Calculated properties

With B3PW91, we obtain for BaCoSeSO8 (space group Cm) (remark: doubtful: it includes the strain energy of another functional's geometry) a ΔE<sub>mix</sub> vs. C2/m BaCoS<sub>2</sub>O<sub>8</sub> and C2/m BaCoSe<sub>2</sub>O<sub>8</sub> of 5.287 meV atom⁻¹.